[LAK] InAl5N6 [Cm], neutral Al vacancy (site 5 of 5), 36-atom cell: net spin magnetic moment per cell = 3 Bohr magnetons, maximum site-projected spin moment = 0.511 Bohr magnetons
[PBE+D3(BJ)] (11-20) ordered In0.4Ga0.2Al0.4As surface [R3m], 6.2 Å film: E_vac − E_VBM = 5.05 eV
[PET-MAD-S 1.6 (machine-learned potential)] matlockite-type SrFBr [P4/nmm], (100) surface, 8.4 Å film: surface energy = 0.52 J m⁻²
[DFT-LDA] IrCoCdSi (iridium cobalt cadmium silicide) [P4mm], (110) slab, 8.0 Å film: magnetization M = 0.13 μB per atom
[PET-OMAD-S (machine-learned potential)] PtPb4 intermetallic [Ccce]: ΔH_f = -0.11 eV/atom
[PBE+D3(BJ)] ZrMoS4 (zirconium molybdenum sulfide) [Pmmn], two-dimensional structure, 2 layers: work function Φ = 6.17 eV
[PBE0@PBE] (10-10) 6H-ZnS surface, 11.1 Å film: CBM depth below vacuum = 3.54 eV; vs experiment: ZnS (phase not stated): electron affinity = 3.9 eV (300 K)
[DFT (PBEsol)] BaIr2P2 (barium iridium phosphide) [I4/mmm], (101) slab, 3.8 Å film: mean nearest-neighbour distance = 2.442 Å, geometric slab thickness excluding atomic radii = 2.422 Å, min. internuclear distance = 2.246 Å
[HSE06@PBE] ordered ZnS0.75Se0.25 [P3m1]: computed electronic band gap = 2.93 eV
[PBE+D3(BJ)] Mg2ZnCl6 (magnesium zinc chloride) [C2/m]: unit cell dimension a = 6.221 Å, unit cell dimension b = 10.78 Å, lattice constant c = 6.203 Å, crystallographic density D_x = 2.768 g/cc, mean nearest-neighbour distance = 2.480 Å, ∠(a, c) of the conventional cell = 109.5 °
[DFT (PBEsol)] ZrTiSn2 [Pmn21], (100) surface, 4.2 Å film: surface energy = 1.26 J m⁻²
[DFT-LDA] Nb2W3Mo2 intermetallic [C2/m]: ΔH_f = -0.07 eV/atom
[DFT (PBE)] Si2CSn [Pmn21]: atomic volume = 18.2 Å³/atom
[DFT (PBEsol)] NbIr3 intermetallic, (111)-oriented film, about 9 Å thick, with Rh for the outermost Ir: DOS within ~0.2 eV of E_F = 0.908 states/eV per atom
[PBE+U] (100) ordered Hf0.5Ti0.5O2 surface [I-4m2], 5.8 Å film (remark: doubtful: the cells may differ in a second way, such as a distortion that only some of them made, so their differences needn't come from the stated change): CBM depth below vacuum = 3.68 eV
[DFT (PBE)] (010) LiSbSe2 surface [Cm], 5.7 Å film: mean nearest-neighbour distance = 2.576 Å, geometric slab thickness excluding atomic radii = 3.111 Å, min. internuclear distance = 2.538 Å